Within DFT-r2SCAN, the rhombohedral Cl$_6$HgMnRb$_2$(10$\bar{1}$0) surface (space group R$\bar{3}$, no. 148) (film 8.4 angstroms in thickness) (remark: not the ground state) is found to have a surface energy of 0.14 J/m².
Within DFT-r2SCAN, the tetragonal AsCaK(100) surface (space group P4/nmm, no. 129) (film 5.1 angstroms in thickness) is found to have a surface energy of 0.45 J/m².
the rhombohedral FePd$_3$(11$\bar{2}$0) surface (space group R$\bar{3}$m, no. 166) (film 6.8 angstroms in thickness) was studied in DFT-HSE06 (remark: doubtful: it includes the strain energy of another functional's geometry), where its surface energy equals 1.49 J/m².
the monoclinic CuNiZr$_2$(001) surface (space group P2$_1$/m, no. 11) (film 17.8 angstroms in thickness) was studied in r2SCAN+rVV10+SOC (remark: doubtful: it includes the strain energy of another functional's geometry), where its surface energy equals 2.34 J/m².